Crystal, Case, Functional, Result
first activated complex formed when an aqueous HF₂⁻ ion breaks the scandium–oxygen bond of the Sc₂O₃ model compound Sc(OH)₂(H₂O)-OSc(OH)₂(H₂O), "3 further explicit waters, etchant at 1 mol/L, a path on which the metal first binds the new group; at this point: Sc-F forms", B3LYP-D4/C-PCM, Sc-O distance (bond to the leaving group) 2.097 Å; magnitude of the imaginary frequency 126 cm-1; Sc-F distance (forming bond) 2.719 Å; angle between the forming bond and the bond to the leaving group 62 degrees
gaseous ScOCl⁻, "doublet, anion of: chlorooxoscandium", ωB97X-D3(BJ), Sc-O distance 1.695 Å; Sc-Cl distance 2.444 Å; Cl-Sc-O angle 121 degrees
INT2 structure on the aqueous-phase pathway for Sc–O scission of Sc(OH)₂(H₂O)-OSc(OH)₂(H₂O) (a molecular model of Sc₂O₃) by the HF₂⁻ anion, "3 further explicit waters, etchant at 1 mol/L, a path on which the metal first binds the new group; at this point: with the bond whole and a new group other than water on the metal", B3LYP-D4/C-PCM, Sc-O distance (bond to the leaving group) 2.138 Å
gaseous Sc(OSiMe3)3, -, PBE0-D3(BJ), Sc-O distance (centre to ligand) 1.886 Å; intrinsic atomic orbital charge on the central Sc 1.50 e; Bader charge on the central Sc 2.13 e